r2SCAN gives Mg$_{4}$Zn$_{3}$ [R$\bar{3}$, #148] a volume of 18.1 Å³/atom.
r2SCAN predicts that InNa$_{5}$O$_{4}$ [Pmmn, #59] has an elastic constant (C44) of 37.6 GPa, an elastic constant (C55) of 17.7 GPa and an elastic constant (C66) of 16.8 GPa.
r2SCAN gives NbRu$_{2}$Sc [P4/mmm, #123] a unscreened plasma energy of free electrons of 4.00 eV, a least unscreened plasma energy over polarisations of 3.48 eV, a lowest plasmon of 11.57 eV, a sunlight absorbed by an opaque piece of 44 %, a daylight through a 10 nm film of 13 % and a width of hyperbolic range of 0.00 eV.
r2SCAN gives beryllium aluminate [Pnma, #62] an elastic constant (C11) of 445 GPa, an elastic constant (C12) of 126 GPa, an elastic constant (C13) of 109 GPa, an elastic constant (C22) of 472 GPa, an elastic constant (C23) of 103 GPa and an elastic constant (C33) of 532 GPa.
r2SCAN+U+rVV10 gives RbAgMnCl5 [C2/c] an energy of formation of -1.35 eV/atom.
r2SCAN predicts that CuHfInS$_{3}$ [P2$_{1}$/m, #11] has an elastic constant (C11) of 46.6 GPa, an elastic constant (C12) of 23.2 GPa, an elastic constant (C13) of 33.3 GPa, an elastic constant (C22) of 112 GPa, an elastic constant (C23) of 23.8 GPa and an elastic constant (C33) of 79.6 GPa.
r2SCAN shifted to the HSE06 gap gives Eu$_{6}$O$_{12}$U [R$\bar{3}$, #148] a refractive index at 589 nm (across c) of 2.21 and a refractive index at 589 nm (along c) of 2.13.
r2SCAN+rVV10 gives Ag$_{2}$Ba$_{2}$S$_{2}$Se [C2/m, #12] a nearest neighbours (Ag–S) of 2.53 Å, a nearest neighbours (Ag–Se) of 2.70 Å and a nearest neighbours (Ba–S) of 3.09 Å.